| Formula | Symmetry | Case | Method | Remark | Result |
|---|---|---|---|---|---|
| Zn4BeMgS6 | Cm | +2% uniaxial strain along [100], other dimensions held | PET-OMat-S (machine-learned potential) | - | total energy per atom referenced to zero strain 2.702 meV per atom; applied uniaxial stress (σ > 0 for tension) 2.179 GPa |
| BiTiBaNaO6 | F-43m | -0.5% biaxial strain in the (001) plane | SCAN+rVV10 | - | total energy per atom referenced to zero strain 0.888 meV per atom; average in-plane stress (σxx + σyy)/2 (tensile > 0) -1.800 GPa |
| SrNa2Se2 | P-3m1 | -2% biaxial strain in the (11-20) plane | MACE-MPA-0+D3(BJ) (machine-learned potential) | - | total energy per atom referenced to zero strain 4.677 meV per atom; average in-plane stress (σxx + σyy)/2 (tensile > 0) -1.429 GPa |
| Ga6P2AsSb3 | P3m1 | +2% biaxial strain in the (0001) plane | r2SCAN meta-GGA | - | total energy per atom referenced to zero strain 8.208 meV per atom; average in-plane stress (σxx + σyy)/2 (tensile > 0) 2.674 GPa |
| Sn3Pd8 | C2/m | +4.5% uniaxial strain along [100], other dimensions held | r2SCAN+D3(BJ)-ATM | - | total energy per atom referenced to zero strain 20.12 meV per atom; applied uniaxial stress (σ > 0 for tension) 8.270 GPa |
| AlCuAgNi | Pmmm | +3% biaxial strain in the (001) plane | EAM (force field) | doubtful: it relaxed to a cell whose proportions differ from the given one's by over 8% | total energy per atom referenced to zero strain 7.457 meV per atom; average in-plane stress (σxx + σyy)/2 (tensile > 0) 2.507 GPa |
| LaYSbBi | R3m | -2% uniaxial strain along [11-20] | PET-MAD-S 1.6 (machine-learned potential) | - | total energy per atom referenced to zero strain 2.355 meV per atom; applied uniaxial stress (σ > 0 for tension) -1.103 GPa |
| Bi8Te3 | R-3m | -1% uniaxial strain along [0001] | r2SCAN+D3(BJ) | - | total energy per atom referenced to zero strain 0.295 meV per atom; applied uniaxial stress (σ > 0 for tension) -0.268 GPa |
| Mg2SrBa3Si4O14 | Cm | +1% uniaxial strain along [010] | PET-OMAD-S (machine-learned potential) | - | total energy per atom referenced to zero strain 0.532 meV per atom; applied uniaxial stress (σ > 0 for tension) 1.176 GPa |
| TiNbSi4 | C2/m | +3% biaxial strain in the (001) plane | MACE-MPA-0 (machine-learned potential) | - | total energy per atom referenced to zero strain 19.50 meV per atom; average in-plane stress (σxx + σyy)/2 (tensile > 0) 6.956 GPa |
| stannite copper cadmium tin sulphide | - | +0.5% uniaxial strain along [100] | vdW-DF-cx | - | total energy per atom referenced to zero strain 0.541 meV per atom; applied uniaxial stress (σ > 0 for tension) 0.175 GPa |
| Hf2La2O5Se2 | I4/mmm | +0.75% biaxial strain in the (001) plane | SevenNet-0 (machine-learned potential) | - | total energy per atom referenced to zero strain 0.996 meV per atom; average in-plane stress (σxx + σyy)/2 (tensile > 0) 1.131 GPa |
| chalcopyrite silver aluminium diselenide | - | -0.5% biaxial strain in the (001) plane | SevenNet-l3i5 (machine-learned potential) | - | total energy per atom referenced to zero strain 0.189 meV per atom; average in-plane stress (σxx + σyy)/2 (tensile > 0) -0.240 GPa |
| Al4Ni | I4/m | -1.2% biaxial strain in the (001) plane | EAM (force field) | - | total energy per atom referenced to zero strain 1.442 meV per atom; average in-plane stress (σxx + σyy)/2 (tensile > 0) -1.466 GPa |
| Bi3CuAuCo | P-3m1 | -0.8% biaxial strain in the (11-20) plane | MACE-MPA-0 (machine-learned potential) | - | total energy per atom referenced to zero strain 0.876 meV per atom; average in-plane stress (σxx + σyy)/2 (tensile > 0) -0.790 GPa |
| In8As7Sb | P-4m2 | +3.6% biaxial strain in the (001) plane | GAM | doubtful | total energy per atom referenced to zero strain 14.21 meV per atom |
| Co4TiZrSc2 | P4/mmm | +3.6% biaxial strain in the (100) plane | MACE-MPA-0 (machine-learned potential) | - | total energy per atom referenced to zero strain 20.96 meV per atom; average in-plane stress (σxx + σyy)/2 (tensile > 0) 5.876 GPa |
| SnGaFe4Os2 | Amm2 | -1.2% biaxial strain in the (010) plane | MACE-MPA-0 (machine-learned potential) | - | total energy per atom referenced to zero strain 3.041 meV per atom; average in-plane stress (σxx + σyy)/2 (tensile > 0) -3.015 GPa |
| AlGaPAs | Pmm2 | -2% biaxial strain in the (001) plane | MS2 | - | total energy per atom referenced to zero strain 7.481 meV per atom; average in-plane stress (σxx + σyy)/2 (tensile > 0) -2.813 GPa |
| ZnPt6Sb | P4/mmm | -2.4% biaxial strain in the (001) plane | PET-OMat-S (machine-learned potential) | - | total energy per atom referenced to zero strain 13.24 meV per atom; average in-plane stress (σxx + σyy)/2 (tensile > 0) -5.942 GPa |
| CoFe3Si4 | R3 | +3.6% biaxial strain in the (0001) plane | MACE-MPA-0 (machine-learned potential) | - | total energy per atom referenced to zero strain 32.08 meV per atom; average in-plane stress (σxx + σyy)/2 (tensile > 0) 12.35 GPa |
| face-centered cubic gold | - | -1.5% biaxial strain in the (111) plane | PET-OMAD-S (machine-learned potential) | - | total energy per atom referenced to zero strain 3.164 meV per atom; average in-plane stress (σxx + σyy)/2 (tensile > 0) -2.165 GPa |
| MoW4Ta5 | P4/mmm | -3% uniaxial strain along [110] | DFT (PBEsol) | doubtful | total energy per atom referenced to zero strain 12.15 meV per atom |
| Si3C2Ge | Cm | +1.5% biaxial strain in the (001) plane | SevenNet-l3i5 (machine-learned potential) | - | total energy per atom referenced to zero strain 2.591 meV per atom; average in-plane stress (σxx + σyy)/2 (tensile > 0) 1.652 GPa |